formula  symmetry  method  surface energy [J/m2]
TiAlBiCaO6(02-21)  #146  r²SCAN  1.15